PBEsol ΔSCF on HSE06 geometries run on SiO2 on the polar faces of 4H-SiC (model 2), mean line of the regular Si atoms inside the amorphous SiO2 in a stack (remark: one small model of the interface; the frozen core made Si's shifts 12% too large in test molecules; includes this model's interface dipole) finished: Si 2p CLS vs. mean BE inside 4H-SiC = 2.51 eV
r2SCAN+rVV10 run on GaN(0001) with NH2 on three of every four top Ga atoms and NH3 on the fourth, with adsorbed BCl3, coverage 0.95 per nm², intact (remark: the slab has an unscreened polarization field) finished: shortest bond from adsorbate B to surface N = 1.59 Å, N-H(surf)···Cl hydrogen bond length (shortest, H···Cl) = 2.27 Å, largest B-Cl bond length change upon adsorption = 0.155 Å
ωB97M-V/SMD//B3LYP-D4 run on aqueous cleavage of the Si-O bond of Si(SiH3)3-OH (a cluster model of silicon) by HF with H3O⁺, 3 further explicit waters, etchant at 1 mol/L, its parts already together, direct path with no adduct (remark: this method missed its lab check) finished: ΔG(separated reactants → reactant complex) at 25 °C = 26.0 kJ mol⁻¹, Gibbs energy at 25 °C of the activated complex (formation of Si–F, rupture of Si–O, 3 hydrogen transfers) taking the separated reactants as zero = 45.5 kJ mol⁻¹, relative free energy of the product complex (PC) at 25 °C, with the sum of the isolated reactants set to zero = 0.0 kJ mol⁻¹
DD-RSH-CAM run on zinc-blende GaSb in F-43m, La on Ga's site (remark: a charge may not be stable) finished: upper limit of the stable charge-state range = 2 e, lowest stable net charge = 0.00 e
transition-state theory on optB88-vdW//r2SCAN+rVV10 run on clean TiN(100) surface, reaction [C6H13S]* + MoO2Cl2 → Cl* + [C6H13S]MoO2Cl at a full inhibitor layer of hexanethiol (bound by HexSH → C6H13S* + ½ H2; 5.6 per nm²), less one molecule per cell,, 1.78 nm² cell, gas at 10 Pa (remark: not checked against measurements; its electronic state is in doubt; with estimated vibrations) finished: Ea,des of the gaseous product at 400 °C (Arrhenius) = 1.24 eV, log10 of the rate coefficient for desorption of the gaseous product in s⁻¹ at 400 °C = 11.6
r2SCAN+rVV10 run on isolated In atom on substrate-free 1T-ZrS2 single layer with a cross-layer S vacancy pair on nearest-neighbour top and bottom sites (remark: not checked against measurements; the empty opening is metastable; assumes that the spin changes freely) finished: permeation barrier across the sheet, referenced to the landing site = 1.40 eV
ωB97M-V//r2SCAN+rVV10 run on AlMe2Cl adsorbed on α-cristobalite SiO2(101) with 4.9 Si-H per nm², coverage 0.61 per nm², intact (remark: not checked against measurements) finished: adsorption energy referenced to half a gas-phase [AlMe2Cl]2 molecule = -0.07 eV
HSE06 on r2SCAN geometries run on R3m-phase InGaZnO4 doped on the Zn site at W/(W + Zn) = 25 at.% (3.1×10²¹ W atoms/cm³), crystal with Ga and Zn in separate layers, periodic array of neutral dopants, at the undoped r2SCAN lattice, site symmetry m, no spin-orbit coupling (remark: not checked against measurements; another form is close in energy, and other methods may prefer it) finished: ΔEC on doping (host-core aligned) = -0.547 eV, Bloch character retained by the conduction band edge = 62 %, W-projected weight of the conduction-band edge = 17 %, conduction-band-edge spin splitting ΔEc (minority − majority) = 0.426 eV
DD-RSH-CAM run on ordered Ge0.25Si0.75 in P-4m2, H incorporated on the Ge sublattice, an ordered alloy (remark: may be too deep; this method missed its lab check on levels) finished: photoluminescence linewidth at 300 K for recombination of a valence-band hole with the defect in charge state -1 = 0.27 eV
LAK on r2SCAN geometries run on amorphous Ga-Zn oxide (Ga:Zn = 1:2), O atom (bonded to 1 Ga and 3 Zn at 1.87 to 2.16 Å), defect-free, quenched sample 1 (remark: such values missed their lab check; a learned potential made the glass) finished: C_Q (e²qQ/h) of ¹⁷O = 3.05 MHz
DD-RSH-CAM run on wurtzite ZnO in P63mc, Ir on Zn's site (remark: a further charge may be stable) finished: upper limit of the stable charge-state range = 3 e, lowest stable net charge = 0.00 e
LAK + Boltzmann transport with a constant mean free path run on HfCd in P4/nmm, r2SCAN structure (remark: not checked against measurements) finished: orbital contribution to the transverse MR ratio (3-axis avg., B·λ = 100 T·nm) = 0.91 %, orbital contribution to the transverse MR ratio (3-axis avg., B·λ = 1000 T·nm) = 41 %, longitudinal orbital MR (three-axis average, field × mean free path = 100 T nm) = 0.56 %, longitudinal orbital MR (three-axis average, field × mean free path = 1000 T nm) = 19 %
HSE06 on r2SCAN geometries run on a-In-Zn-O (cation ratio In:Zn = 1:1), O atom (bonded to 2 In and 1 Zn; 1.80 Å from the defect) at an O vacancy holding one H (charge +1; as H on metal; the missing O was bonded to 3 In and 1 Zn; nearest metals In at 2.0 Å, In at 2.3 Å, In at 2.5 Å, Zn at 2.6 Å and Zn at 2.6 Å) (remark: such values missed their lab check; a learned potential made the glass) finished: C_Q (e²qQ/h) of ¹⁷O = 4.39 MHz
r2SCAN+rVV10//rev-vdW-DF2 run on sublimation Ga2(C2H6NO)2(Me)4(s) → Ga2(C2H6NO)2(Me)4(g) (C2H6NO has SMILES CN(C)[O-]), molecular crystal, space group P21/c, 2 formula units per primitive cell (remark: the same calculation in rev-vdW-DF2 missed its lab check on differences between like compounds) finished: energy of sublimation in the static-lattice approximation = 109.9 kJ mol⁻¹, ΔH_subl at T = 298 K = 104.9 kJ mol⁻¹
B3LYP-D4/C-PCM run on the second transition state in the aqueous cleavage of the Ge-Si bond of Ge(OSiH3)(SiH3)2-SiH3 (a cluster model of SiGe under its native oxide) by F⁻, 3 further explicit waters, etchant at 1 mol/L, associative path; at this point: Ge-O forms and Ge-Si breaks finished: germanium–silicon separation along the bond to the leaving group = 3.211 Å, magnitude of the imaginary vibrational frequency = 78 1/cm, Ge-O distance (forming bond) = 2.904 Å, ∠(forming bond, bond to LG) = 104 deg
r2SCAN run on fluorite CaF2, calcium–fluorine divacancy (V_Ca–V_F), in its lowest form at each charge (remark: the supercell may bias an open shell's anisotropy; not checked against measurements) finished: minimum dE_f/dε over defect orientations for biaxial tensile strain in the (001) plane, charge state 0 = -88 meV/%, upper bound over defect orientations of the formation energy change per unit tensile biaxial strain in the (001) plane, defect charge 0 = -3 meV/%, rate of change of the formation energy with uniaxial-stress tensile strain along [110], q = 0, lowest value over orientations = -38 meV/%, maximum ∂E_form/∂ε over orientations, uniaxial tension along [110] with lateral relaxation, charge state 0 = 10 meV/%